When a zinc atom occupying an aluminum lattice site in Al3InP4 in P-43m, No. 215 (ordered phase of the alloy) is calculated with DD-RSH-CAM (remark: this charge state isn't settled), the shortest Zn–P separation, defect charge +1 is 2.41 Å, the off-center distance of the Zn dopant, charge state +1 is 0.03 Å, the shortest Zn–P separation, defect charge 0 is 2.39 Å, the off-center distance of the Zn dopant, charge state 0 is 0.10 Å, the shortest Zn–P separation, defect charge -1 is 2.41 Å and the off-center distance of the Zn dopant, charge state -1 is 0.00 Å.